formula	space group	method	remark	net spin moment [μ_B/atom]
PdHf24Ti7O64	Cm	DFT-r2SCAN	-	0.0
B2SO6	P21/c	DFT-r2SCAN	-	0.0
K2PtSb2	Cmmm	r2SCAN+rVV10	-	0.0
B12Ca3Si4	Cmmm	DFT-r2SCAN	-	0.0
Li2O9Si4	P21/c	DFT-r2SCAN	-	0.0
Ni4Pd	Immm	DFT-r2SCAN	-	0.7
Al2Te4Zr	R3m	rev-vdW-DF2	-	0.0
Si7V4Zn	C2/c	DFT-r2SCAN	-	0.0
Al4PtRh	P4/mmm	DFT-r2SCAN	-	0.0
Ba7CaO16	I-42m	DFT-r2SCAN	-	0.0
IrPd2Al2Pb	P4/nmm	DFT-r2SCAN	-	0.0
Li2MgSe4Sn	Pmn21	r2SCAN+rVV10	-	0.0
Au2Cd	Cmcm	DFT-r2SCAN	-	0.0
Ba2CaO6	C2/c	DFT-r2SCAN	-	0.0
ZrGe2	Cmcm	DFT-r2SCAN	-	0.0
Ba4CuNiO12Ti2	Cm	DFT-r2SCAN	the magnetic order is undecided	0.1
Bi4Se3Te3	R3m	r2SCAN+rVV10	-	0.0
Mg2MoN4W	P-6m2	DFT-r2SCAN	-	0.0
P2SnZn	P3m1	r2SCAN+rVV10	-	0.0
Co12Li2Ni7	P-3m1	DFT-r2SCAN	the magnetic order is undecided	1.2
Br3Cl3Cr2	R3	r2SCAN+U+rVV10	-	0.8
GeAs2Te5	Pnma	r2SCAN+rVV10	-	0.0
CaCuH5Mg	Ama2	DFT-r2SCAN	-	0.0
Cu7HgW8O32	C2	r2SCAN+U	-	0.0